PBE0-D3(BJ) predicts that the gas-phase reaction ZnMe(OSiH3) → Zn(OSiH3) + Me (remark: the same calculation in ωB97M-V missed its lab check) has a BDE at 298 K of 311.3 kJ mol⁻¹ and a reaction entropy at 298 K and 1 bar of 141 J/(mol K).

ωB97M-V//PBE0-D3(BJ) gives the gas-phase reaction ZrCl3(NHEt) → ZrCl3 + NHEt (remark: not checked against measurements) a BDE at 298 K of 392.6 kJ mol⁻¹, a ΔG_r at 298 K and 1 bar of 343 kJ mol⁻¹, a ΔG_r at 500 K and 1 bar of 307 kJ mol⁻¹ and a ΔG_r at 700 K and 1 bar of 272 kJ mol⁻¹.

CCSD(T)//PBE0-D3(BJ) gives the gas-phase reaction CuCp(CNMe) → CuCp + CNMe (CNMe: methyl isocyanide) a BDE at 298 K of 229.3 kJ mol⁻¹.

r2SCAN-D4//PBE0-D3(BJ) gives the gas-phase reaction Ir(EtCp)(CO)2 → Ir(CO)2 + EtCp (remark: not checked against measurements; spin-orbit coupling is treated only roughly) a BDE at 298 K of 381.3 kJ mol⁻¹.

r2SCAN-D4//PBE0-D3(BJ) gives the gas-phase reaction GeH2(AsH3) → GeH2 + AsH3 (remark: not checked against measurements) a BDE at 298 K of 82.2 kJ mol⁻¹.

CCSD(T)//PBE0-D3(BJ) gives the gas-phase reaction SnMe3(OSiH3) → SnMe2(OSiH3) + Me a BDE at 298 K of 293.0 kJ mol⁻¹.

ωB97M-V//PBE0-D3(BJ) predicts that the gas-phase reaction Ga(hmds)3 → Ga(hmds)2 + hmds (hmds: bis(trimethylsilyl)amido) (remark: not checked against measurements) has a BDE at 298 K of 403.1 kJ mol⁻¹, a ΔG_r at 298 K and 1 bar of 318 kJ mol⁻¹, a ΔG_r at 500 K and 1 bar of 260 kJ mol⁻¹ and a ΔG_r at 700 K and 1 bar of 204 kJ mol⁻¹.

CCSD(T)//PBE0-D3(BJ) predicts that the gas-phase reaction BMe3(thf) → BMe3 + THF (thf: tetrahydrofuran) has a BDE at 298 K of 37.6 kJ mol⁻¹.

CCSD(T)//PBE0-D3(BJ) gives the gas-phase reaction GeCl4 → GeCl3 + Cl a BDE at 298 K of 371.3 kJ mol⁻¹.

PBE0-D3(BJ) predicts that the gas-phase reaction CoCp(C2H4)2 → Co(C2H4)2 + Cp (remark: not checked against measurements) has a BDE at 298 K of 265.1 kJ mol⁻¹ and a reaction entropy at 298 K and 1 bar of 210 J/(mol K).

ωB97M(2)//PBE0-D3(BJ) gives the gas-phase reaction WCl5(NEtMe) → WCl5 + NEtMe (remark: not checked against measurements; spin-orbit coupling is treated only roughly) a BDE at 298 K of 225.2 kJ mol⁻¹.

PBE0-D3(BJ) predicts that the gas-phase reaction ZnH(OSiMe3) → ZnH + OSiMe3 (remark: not checked against measurements) has a BDE at 298 K of 427.1 kJ mol⁻¹ and a reaction entropy at 298 K and 1 bar of 148 J/(mol K).

CCSD(T)//PBE0-D3(BJ) gives the gas-phase reaction GeH3(SH) → GeH3 + SH (remark: not checked against measurements) a BDE at 298 K of 321.7 kJ mol⁻¹.

ωB97M-V//PBE0-D3(BJ) gives the gas-phase reaction GaF3(NCMe) → GaF3 + MeCN (NCMe: acetonitrile) (remark: this method missed its lab check) a BDE at 298 K of 109.6 kJ mol⁻¹, a ΔG_r at 298 K and 1 bar of 70 kJ mol⁻¹, a ΔG_r at 500 K and 1 bar of 42 kJ mol⁻¹ and a ΔG_r at 700 K and 1 bar of 13 kJ mol⁻¹.

PBE0-D3(BJ) predicts that the gas-phase reaction Co(MeCp)(cod) → Co(cod) + MeCp (cod: 1,5-cyclooctadiene) (remark: not checked against measurements) has a BDE at 298 K of 358.8 kJ mol⁻¹ and a reaction entropy at 298 K and 1 bar of 222 J/(mol K).

ωB97M(2)//PBE0-D3(BJ) predicts that the gas-phase reaction WO(OMe)4 → WO(OMe)3 + OMe (remark: not checked against measurements) has a BDE at 298 K of 374.4 kJ mol⁻¹.